HISS predicts that C_O + H near the interface of amorphous Al₂O₃ on amorphous InGa₃Zn₂O₈ (z = 1.8 Å into amorphous InGa₃Zn₂O₈, with z = 0 at interface 1) (remark: one site in one model; the glass itself may hold the carrier; the passivant doesn't stay bonded at the defect; includes a wider rearrangement of the stack; an unsure charge correction; the same calculation in HSE06 missed its lab check) has a +7/-1 CTL referenced to the VBM of amorphous InGa₃Zn₂O₈ of 3.72 eV. HSE06 hybrid DFT predicts that a single oxygen vacancy flanked by 2 N that substitute for 2 O, near the interface of amorphous HfO₂ on amorphous InGa₃Zn₂O₈ (z = 0.2 Å into amorphous HfO₂, with z = 0 at interface 1) (remark: one site in one model; includes a wider rearrangement of the stack; the defect moves or rebonds away from this site; a nearby site is lower; a lower state of another sort isn't counted; this method missed its lab check) has a +5/+3 CTL referenced to the VBM of amorphous InGa₃Zn₂O₈ of 1.29 eV.